DFT results

| Crystal | Case | Method | Shortest interfacial O-Hf bond, adsorbate O to substrate Hf [angstrom] | Shortest H···O hydrogen-bond distance (surface O-H donor) [angstrom] | Maximum adsorption-induced W–C bond length change [angstrom] |
|---|---|---|---|---|---|
| W(CO)6 on hydroxylated monoclinic HfO2(001) with 7.6 bridging OH per nm² | coverage 0.95 per nm², intact | r2SCAN+rVV10 | 3.03 | 2.26 | -0.022 |